{"compound": "monoclinic ScInO3", "space_group": "C2/m", "system": "with the lattice vectors of ScGaO3", "method": "GGA-PBE", "hole effective mass (harmonic mean over directions) [mₑ]": 1.014}
{"compound": "orthorhombic yttrium orthoscandate", "space_group": "Pnma", "system": "+3% (001) biaxial strain", "method": "GGA-PBE", "hole effective mass (harmonic mean over directions) [mₑ]": 1.101, "E_strain [meV/atom]": 18.82, "avg. in-plane stress (+ = tension) [GPa]": 7.949}
{"compound": "SnSi5C6", "space_group": "P3m1", "system": "+3% uniaxial strain along [11-20]", "method": "GGA-PBE", "hole effective mass (harmonic mean over directions) [mₑ]": 0.616}
{"compound": "In2ClBr", "system": "2D sheet, biaxially strained in plane by +3%", "method": "GLLB-SC", "hole effective mass (harmonic mean over directions) [mₑ]": 0.611}
{"compound": "trigonal ScFeAl2O6", "space_group": "P-3m1", "method": "rSCAN", "remark": "not the ground state; doubtful", "hole effective mass (harmonic mean over directions) [mₑ]": 2.612}
{"compound": "trigonal TiSnS4", "space_group": "P3m1", "method": "DFT-LDA", "remark": "doubtful: the gap is so narrow that the bands may be inverted", "hole effective mass (harmonic mean over directions) [mₑ]": 0.703}
{"compound": "monoclinic Y4AlGaN6", "space_group": "Cm", "method": "GGA-PBE", "remark": "doubtful", "hole effective mass (harmonic mean over directions) [mₑ]": 2.806}
{"compound": "CsLuTi2O6", "space_group": "Amm2", "system": "at 1.5 GPa", "method": "AM05", "hole effective mass (harmonic mean over directions) [mₑ]": 1.512}
{"compound": "cubic Na4MoWO8", "space_group": "F-43m", "system": "+2.4% strain along [110], no Poisson relaxation", "method": "GGA-PBEsol", "hole effective mass (harmonic mean over directions) [mₑ]": 4.496, "E_strain [meV/atom]": 1.796, "σ (uniaxial, tension positive) [GPa]": 2.079}
{"compound": "cubic diphosphorus trioxide", "space_group": "Fd-3m", "method": "rev-vdW-DF2", "remark": "doubtful", "hole effective mass (harmonic mean over directions) [mₑ]": 4.332}
{"compound": "AlGaMgO4", "space_group": "R3m", "system": "at 9 GPa", "method": "r²SCAN", "hole effective mass (harmonic mean over directions) [mₑ]": 1.157}
{"compound": "V2O5", "space_group": "Cm", "method": "r²SCAN", "remark": "doubtful", "hole effective mass (harmonic mean over directions) [mₑ]": 1.657}